First-principles data

crystal; symmetry; theory; ΔE_f [eV atom⁻¹]
zinc-blende SnC; F-43m; PBE; 0.7